## (10-11)-oriented Ir$_{2}$Pd$_{3}$ surface in R-3m, no. 166, thickness t = 7.1 Å
HSE06 results
calculated energy band gap: 0.00 eV

## (10-10)-oriented Mg$_{3}$Pd$_{2}$RhY$_{3}$ surface in P-62m, no. 189, thickness t = 6.3 Å
r2SCAN results
calculated energy band gap: 0.00 eV

## Ta2Pt4Ni3 in C2/m, (001) surface, 15.1 Å film
HSE06 results
calculated energy band gap: 0.00 eV

## Ga$_{4}$In$_{8}$P$_{7}$Sb$_{5}$ in C2, no. 5
r²SCAN+rVV10 results
calculated energy band gap: 0.34 eV

## B20 CoSi in P2$_{1}$3, no. 198
PBEsol+DMFT results
calculated energy band gap: 0.00 eV

## Ta3V3CrGa in R3
PBEsol results
calculated energy band gap: 0.00 eV

## MgTi2C in R-3m, (11-20) surface, 4.6 Å film
AM05 results
calculated energy band gap: 0.00 eV

## CuTa2O6 in P-1
WC results
remark: doubtful: the cells may differ in a second way, such as a distortion that only some of them made, so their differences needn't come from the stated change
calculated energy band gap: 0.00 eV
experiment: CuTa2O6 (phase not stated): band gap = 2.4 eV

## BaCaZn in C2/m, no. 12
HSEsol results
calculated energy band gap: 0.00 eV

## Ge$_{3}$S$_{2}$SnTe$_{2}$ in Cm, no. 8
M06-2X results
calculated energy band gap: 2.07 eV

## Ga$_{3}$InSb$_{4}$ in Pm-3m, no. 221
LAK results
calculated energy band gap: 0.00 eV
experiment: Ga0.75In0.25Sb (alloy, F-43m): band gap = 0.5 eV (polycrystal, 300 K, electrical and optical)

## As$_{2}$LaPd$_{2}$Sr in Imm2, no. 44
PBEsol results
calculated energy band gap: 0.00 eV

## ZrTaSn2Se8 in P2/m, sheet, 1 layer
HSE06+D3(BJ) results
calculated energy band gap: 0.00 eV

## YTlGeBr6 in P312, (11-20) surface, 10.8 Å film
LDA results
calculated energy band gap: 3.14 eV

## Br$_{6}$CaLiMgNa in R3, no. 146
sX-LDA results
calculated energy band gap: 4.87 eV

## SrAu4ZnIn in I-4m2, (100) surface, 3.5 Å film
HISS results
calculated energy band gap: 0.00 eV